{"compound": "anatase TiO2 co-doped with 1 Y and 1 V on Ti sites per 16 formula units", "system": "lowest arrangement found, stress-free, space group P1, the ideal anatase cell's axes a ≤ b", "method": "DFT (LDA)", "remark": "not checked against measurements; the cell is polar, so this may be a frozen ferroelectric's response; includes local shifts around the defects", "ionic polarization from formal charges [μC/cm²]": 6.5}